First-principles data

Mg4HfPt5 [P4/mmm] was studied in r2SCAN, where its hyperbolic bandwidth equals 0.00 eV and its interband ε_2 averaged over 800–2500 nm equals 40.

Within r2SCAN, LaAg3Au [P21/m] is found to have a hyperbolic bandwidth of 0.00 eV and an interband ε_2 averaged over 800–2500 nm of 40.

SrPd2SiP [I4mm] was studied in r2SCAN, where its hyperbolic bandwidth equals 0.00 eV and its interband ε_2 averaged over 800–2500 nm equals 21.

ErHg3 [P63/mmc] was studied in r2SCAN, where its hyperbolic bandwidth equals 0.00 eV and its interband ε_2 averaged over 800–2500 nm equals 50.

Within r2SCAN, BaRh5Sb2 [Immm] is found to have a hyperbolic bandwidth of 0.00 eV and an interband ε_2 averaged over 800–2500 nm of 40.

Within r2SCAN, La3Cu2In3 [P-62m] is found to have a hyperbolic bandwidth of 0.00 eV and an interband ε_2 averaged over 800–2500 nm of 43.

Within r2SCAN, Mg15Cu [P-6m2] is found to have a hyperbolic bandwidth of 0.00 eV and an interband ε_2 averaged over 800–2500 nm of 72.

Within r2SCAN, Hf2Ta2Al3 [P6/mmm] is found to have a hyperbolic bandwidth of 0.00 eV and an interband ε_2 averaged over 800–2500 nm of 47.